AlGaRh (space group No. 216) by r²SCAN → bulk modulus K 137 GPa
SrBaC₄ (space group No. 5) by r²SCAN → bulk modulus K 44 GPa
Sn₂Ru₃Sc₂ (space group No. 139) by r²SCAN → bulk modulus K 143 GPa
Sc3Ti3C4 (space group Cm) by r²SCAN → bulk modulus K 141 GPa
AuRhGe₂ (space group No. 164) by r²SCAN → bulk modulus K 135 GPa
Ba₉As₂Se₆ (space group No. 63) by r²SCAN → bulk modulus K 33 GPa
Si₂Te₃Se (space group No. 82) by r²SCAN → bulk modulus K 3 GPa
BeTa₃B₅ (space group No. 189) by r²SCAN → bulk modulus K 296 GPa
SnLi₄ (space group No. 198) by r2SCAN+rVV10 → bulk modulus K 26 GPa
Ir₂Nd₂O₇ (space group No. 44) by r²SCAN → bulk modulus K 184 GPa
Hf₁₃ScAs₁₄ (space group No. 173) by r²SCAN → bulk modulus K 132 GPa
Ra4BaO5 (space group R-3m) by r2SCAN+rVV10 → bulk modulus K 72 GPa
BiSn₃Sc₂ (space group No. 141) by r²SCAN → bulk modulus K 66 GPa
Mo₅Ba₄TlO₂₀ (space group No. 88) by r2SCAN+U → bulk modulus K 61 GPa
RhIn₉Te₈ (space group No. 148) by r2SCAN+rVV10 → bulk modulus K 49 GPa
V₇YS₁₄ (space group No. 147) by r²SCAN → bulk modulus K 47 GPa